According to r²SCAN+rVV10, the reaction O-GaMe2* + H2O + H2O → O-GaMe(OH)* + CH4 + H2O (co-reactant's ligand exchange; following O-H* + GaMe3 → O-GaMe2* + CH4; the grafted Ga is bonded to one O and one OH of the surface) on hydroxylated (101) surface of α-cristobalite SiO₂, 4.9 OH nm⁻², all single silanols (1.63 nm² supercell) has a zero-point correction to the activation barrier (from the adsorbed state) of -0.15 eV, a zero-point correction to the transition-state energy (relative to the separated reactants) of 0.09 eV, a zero-point correction to the co-adsorption energy of both molecules before reaction of 0.24 eV and a zero-point correction to the reaction energy (from the separated reactants to the separated products) of 0.03 eV.
According to RPBE//rev-vdW-DF2, the elementary step SiH₄* + Cl* → SiH₃* + HCl* on Cu(111) (remark: not checked against measurements) has a reaction energy (each species adsorbed separately) of 0.28 eV.
According to HSE06 on r²SCAN geometries, a Ga atom (with a share of the trapped electrons; neighbours O at 1.88, 1.90, 2.05 and 2.16 Å; nearest metal Zn at 2.91 Å; 1.86 Å from the defect) at an O vacancy (charge 0; the missing O was bonded to 1 In, 1 Ga and 1 Zn; nearest metals Zn at 1.6 Å, Ga at 1.9 Å, In at 1.9 Å, Ga at 2.6 Å and Ga at 3.0 Å) in amorphous InGaZnO4 (remark: such values missed their lab check; a learned potential made the glass) has a quadrupole coupling C_Q of ⁷¹Ga of -17.1 MHz and a field-gradient asymmetry η of 0.10.
At the PBE0-D3(BJ)/SMD//B3LYP-D4 with 12 explicit outer waters level, the reaction [Ga(H₂O)₆]³⁺ + H₂PO₂⁻ ⇌ [Ga(H₂PO₂)(H₂O)₅]²⁺ + H₂O in aqueous solution (ligand, in any protonation state: hypophosphite) (remark: the same calculation in ωB97M-V/SMD missed its lab check; the method's mean absolute error on like measurements is 2.2 log units) shows a log10 of the binding constant at 25 °C of 4.2.
At the harmonic transition-state theory on rev-vdW-DF2 level, the reaction Ru(C6H6)(chd)* → Ru(chd)* + C6H6* on Ru(0001) (chd: 1,3-cyclohexadiene) (remark: this method missed its lab check on barriers; the path may rise further; only an estimate, as no saddle converged) shows a log10 of the forward rate constant in s⁻¹ (200 °C) of 1.2, a log10 of the forward rate constant in s⁻¹ (300 °C) of 3.2, a log10 of the forward rate constant in s⁻¹ (400 °C) of 4.6, a log10 of the backward rate constant in s⁻¹ (300 °C, per site at unit coverages) of -19.4 and a log10 of the reaction probability per collision from the gas (300 °C) of 0.0.
At the PBEsol (partly with r²SCAN force constants) + T-matrix and Boltzmann transport level, Nb on Zn's site in wurtzite ZnO (P63mc) (charge +3, no free-carrier scattering, averaged over directions) (remark: the same calculation in r2SCAN missed its lab check on dopants that give free carriers; the defect's scattering is probably a little low; the change in the bonds probably reaches beyond the atoms calculated) shows a lattice thermal conductivity at 300 K (1e17 defects/cm³) of 46.3 W/(m K), a lattice thermal conductivity at 300 K (1e18 defects/cm³) of 45.5 W/(m K), a lattice thermal conductivity at 300 K (1e19 defects/cm³) of 40.0 W/(m K), a lattice thermal conductivity at 300 K (1e20 defects/cm³) of 23.7 W/(m K) and a lattice thermal conductivity at 300 K (1e21 defects/cm³) of 9.04 W/(m K).
According to PBE0-D3(BJ)//ωB97X-D3(BJ), the gas-phase dissociation AlH3(PMe3) → AlH3 + PMe3 (remark: not checked against measurements) has a bond dissociation energy at 0 K of 1.25 eV.
According to scalar-relativistic LDA, the In–Pb pair (neutral atoms, isolated) (most stable electronic state found, E = 0 for the dissociated atoms) (remark: not checked against measurements; lacks spin-orbit coupling, which matters here) has an interaction energy (1.2 Å apart) of 142.1 eV, an interaction energy (1.3 Å apart) of 91.40 eV, an interaction energy (1.4 Å apart) of 58.76 eV, an interaction energy (1.5 Å apart) of 37.71 eV, an interaction energy (1.6 Å apart) of 24.02 eV and an interaction energy (1.8 Å apart) of 9.095 eV.
At the DFT-PBEsol level, diffusion of the interstitial H along the Σ3 (112)[1-10] symmetric tilt grain boundary in CsCl-type IrAl (remark: not checked against measurements) shows a segregation energy from the same defect in bulk IrAl (negative if bound) of -0.97 eV.
At the r²SCAN+rVV10 on rescaled rev-vdW-DF2 geometries level, Sn in place of one Mo atom in the top plane of the Mo(111) surface (remark: the same calculation in rev-vdW-DF2 missed its lab check on pure metals) shows a substitution energy (Sn taken from solid α-Sn, Mo returned to solid Mo) of -1.94 eV and a segregation energy (from the like site 5.2 Å deep, negative if this site is favored) of -2.95 eV.
According to r²SCAN+rVV10, the etch step (*O)2(*SiH)SiH + HCl(g) → (*O)2SiHCl + *SiH2 (HCl breaking the Si-Si dimer bond; O inserted in two of its back bonds) on Si(100)-(2×1) surface with every surface dimer terminated by one H per atom (1.18 nm² supercell) has a zero-point correction to the activation barrier (from the adsorbed state) of -0.04 eV, a zero-point correction to the transition-state energy (relative to the separated reactants) of -0.02 eV, a zero-point correction to the adsorption energy before reaction of 0.03 eV and a zero-point correction to the reaction energy (from the separated reactants to the product) of 0.07 eV.
At the DFT-r2SCAN level, an O atom (bonded to 3 In and 1 Zn; 3.50 Å from the defect) at interstitial H (charge -1; as H on metal; nearest metals In at 1.8 Å, Zn at 2.3 Å, In at 2.8 Å, Zn at 3.0 Å and Zn at 3.1 Å) in a-InGaZnO (In:Ga:Zn = 4:2:3) (remark: not checked against measurements; a learned potential made the glass; usually not the lowest form at this charge; without the cell's charged background, about 0.2 eV higher per unit of positive charge; with the core hole its sign may differ) shows an initial-state O 1s binding-energy shift (relative to its element's mean in the defect-free film) of 0.45 eV and an initial-state O 1s binding-energy shift (relative to the same atom without the defect) of 0.16 eV.